First-principles data

Crystal  Case  Theory  Remark  Nuclear quadrupole coupling constant C_Q of ¹⁷O [MHz]  Quadrupolar asymmetry
a-InGaZnO<sub>4</sub> model prepared by cooling at 3 K/ps  O atom (bonded to 2 In and 2 Zn; 2.51 Å from the defect) at an O vacancy (charge 0; the missing O was bonded to 2 In and 1 Zn; nearest metals In at 1.8 Å, In at 1.9 Å, Zn at 2.0 Å, Ga at 3.0 Å and Zn at 3.4 Å)  DFT (r2SCAN)  such values missed their lab check; a learned potential made the glass  -4.56  0.81